Calculated properties

1. Li₃IrPd₄Cd₄In₄ [P4/mmm]: r2SCAN+rVV10 rigidity modulus 32 GPa, tensile modulus 86 GPa
2. BaSr3In2O6Cl2 [P21]: DFT-HSE06 calculated band gap 3.70 eV
3. Sr₄Bi₂O [I4mm]: GLLB-SC calculated ΔEg (smallest vertical gap minus band gap, GLLB-SC) 0.14 eV
4. InNbBO3N [P3]: DFT-r2SCAN magnetic moment 0.00 μB/atom
5. Li₃BiZn₂O₆ [Fddd], (011) facet: r2SCAN+rVV10 IP 6.44 eV
6. Rb2CuVTe2Se2 [C2/c]: DFT-HSE06 calculated band gap 1.49 eV
7. Ta₃SbO₉ [Pnma]: DFT-r2SCAN bulk modulus B0 120 GPa
8. Y₃Al₃Mo₂O₁₂ [Ia3̄d]: r2SCAN+U formation energy -3.29 eV per atom